Calculated properties

HSE06+D3 predicts that triclinic MgZnC8O8N12H20Cl4 [P-1, No. 2] has a heat of formation of -0.77 eV per atom. DFT (r2SCAN) gives monoclinic Sc5S2 [C2/c, No. 15] a heat of formation of -1.12 eV per atom. DFT (r2SCAN) predicts that Mg4Cd2N [I41/amd] has a heat of formation of -0.34 eV per atom. r²SCAN+rVV10 gives rhombohedral TaHgTe2 [R-3m, No. 166] a heat of formation of -0.26 eV per atom.